crystal  symmetry  functional  result
ordered Cs2.75Li0.25MnO4  I-42m  r²SCAN+U  average net Bader charge per Cs atom 0.85 e; average net Bader charge per Li atom 0.91 e; average net Bader charge per Mn atom 1.93 e; average net Bader charge per O atom -1.13 e
Nb4Mo2Ge3C3  C2/c  r2SCAN  average net Bader charge per Nb atom 1.42 e; average net Bader charge per Mo atom 0.91 e; average net Bader charge per Ge atom -0.77 e; average net Bader charge per C atom -1.72 e
La-Au-Ga compound La3AuGa3  C2/m  r2SCAN  average net Bader charge per La atom 1.38 e; average net Bader charge per Au atom -1.34 e; average net Bader charge per Ga atom -0.93 e
V12NiGa3  Pmmm  r2SCAN  average net Bader charge per V atom 0.42 e; average net Bader charge per Ni atom -1.47 e; average net Bader charge per Ga atom -1.19 e
SrY4S6  Cmcm  r2SCAN  average net Bader charge per Sr atom 1.55 e; average net Bader charge per Y atom 1.88 e; average net Bader charge per S atom -1.51 e
magnesium aluminum fluoride (MgAlF6)  Fm-3m  r2SCAN  average net Bader charge per Mg atom 1.81 e; average net Bader charge per Al atom 2.65 e; average net Bader charge per F atom -0.74 e
MnNi5  Amm2  r2SCAN  average net Bader charge per Mn atom 0.59 e; average net Bader charge per Ni atom -0.12 e
cupromolybdite (Cu3Mo2O9)  -  r²SCAN+U  average net Bader charge per Cu atom 1.31 e; average net Bader charge per Mo atom 2.77 e; average net Bader charge per O atom -1.05 e
calcium gallium silicide (Ca3Ga2Si3)  Cmcm  r2SCAN  average net Bader charge per Ca atom 1.36 e; average net Bader charge per Ga atom -0.61 e; average net Bader charge per Si atom -0.95 e
scandium zirconium niobium oxide (Sc2ZrNbO)  P4/mmm  r2SCAN  average net Bader charge per Sc atom 1.32 e; average net Bader charge per Zr atom 0.72 e; average net Bader charge per Nb atom -1.82 e; average net Bader charge per O atom -1.54 e
titanium gold nitride (Ti2AuN)  P6_3/mmc  r2SCAN  average net Bader charge per Ti atom 1.56 e; average net Bader charge per Au atom -1.20 e; average net Bader charge per N atom -1.92 e
Sc-Zn-Al compound Sc4Zn3Al  R-3m  r2SCAN  average net Bader charge per Sc atom 1.41 e; average net Bader charge per Zn atom -1.41 e; average net Bader charge per Al atom -1.41 e
Sr-Cu-Ga compound SrCuGa2  Cmcm  r2SCAN  average net Bader charge per Sr atom 1.34 e; average net Bader charge per Cu atom -0.56 e; average net Bader charge per Ga atom -0.39 e
ordered CuSn0.5Si0.5As2  I-4  r2SCAN  average net Bader charge per Cu atom 0.23 e; average net Bader charge per Sn atom 0.76 e; average net Bader charge per Si atom 1.12 e; average net Bader charge per As atom -0.59 e
In2RuI8  C2/m  r²SCAN+rVV10  average net Bader charge per In atom 1.10 e; average net Bader charge per Ru atom 0.38 e; average net Bader charge per I atom -0.32 e
calcium ruthenium phosphide (Ca2RuP4)  Pbca  r2SCAN  average net Bader charge per Ca atom 1.44 e; average net Bader charge per Ru atom 0.02 e; average net Bader charge per P atom -0.72 e
Ca-V-Ir compound CaV2Ir2  I4/mmm  r2SCAN  average net Bader charge per Ca atom 1.41 e; average net Bader charge per V atom 1.10 e; average net Bader charge per Ir atom -1.80 e
C11H11CaNO7  P-1  r²SCAN+rVV10  average net Bader charge per Ca atom 1.68 e; average net Bader charge per C atom 0.60 e; average net Bader charge per O atom -1.27 e; average net Bader charge per N atom -1.31 e; average net Bader charge per H atom 0.18 e
LaAs2P3  P2_1/m  r2SCAN  average net Bader charge per La atom 1.74 e; average net Bader charge per As atom -0.43 e; average net Bader charge per P atom -0.29 e
C10H18Cl2O2  P21  r²SCAN+rVV10  average net Bader charge per C atom 0.13 e; average net Bader charge per H atom 0.09 e; average net Bader charge per O atom -1.19 e; average net Bader charge per Cl atom -0.30 e
manganese nickel rhodium germanide (MnNiRhGe)  I-4m2  r2SCAN  average net Bader charge per Mn atom 0.79 e; average net Bader charge per Ni atom -0.13 e; average net Bader charge per Rh atom -0.73 e; average net Bader charge per Ge atom 0.07 e
C30H26I2N6Pd  P-1  r²SCAN+rVV10  average net Bader charge per N atom -0.58 e; average net Bader charge per H atom 0.07 e; average net Bader charge per Pd atom 0.36 e; average net Bader charge per C atom 0.07 e; average net Bader charge per I atom -0.41 e
YP3O9  P21/m  r2SCAN  average net Bader charge per Y atom 2.41 e; average net Bader charge per P atom 3.90 e; average net Bader charge per O atom -1.57 e
Zr-Fe-Pt compound ZrFePt2  I4/mmm  r2SCAN  average net Bader charge per Zr atom 1.78 e; average net Bader charge per Fe atom 0.38 e; average net Bader charge per Pt atom -1.08 e